Simulation summary

HSE03 predicts that a (110) film of PbZrF6 (about 9 Å thick, with H for the outermost F) has an E_vac − E_VBM of 6.62 eV.
DFT (LDA) gives the MgPbSnS3 (11-20) surface (space group P3m1) (slab thickness = 7.9 Å) an E_vac − E_VBM of 4.91 eV.
DFT-r2SCAN predicts that the (010) face of germanium(IV) oxide (GeO2) (space group Cc) (slab thickness = 13.4 Å) (remark: doubtful: the cells may differ in a second way, such as a distortion that only some of them made, so their differences needn't come from the stated change) has an E_vac − E_VBM of 7.78 eV.
SCAN predicts that the TiSiC2 (110) surface (space group Pmc2_1) (slab thickness = 11.4 Å) has an E_vac − E_VBM of 4.45 eV.
DFT-r2SCAN predicts that the (001) surface of TeSe (space group P212121) (16.8 Å film) has an E_vac − E_VBM of 4.79 eV.
DFT (LDA) gives the tetragonal barium dioxide (100) surface (space group I4/mmm) (slab thickness = 3.8 Å) an E_vac − E_VBM of 3.90 eV.
TASK gives a Te atom occupying a S lattice site (Te_S) (site 4 of 6) in a sheet of Sb3AsS6 (sublattice concentration 1/18) an E_vac − E_VBM of 5.42 eV.
TASK predicts that a sheet of palladous chloride (PdCl2) has an E_vac − E_VBM of 6.71 eV.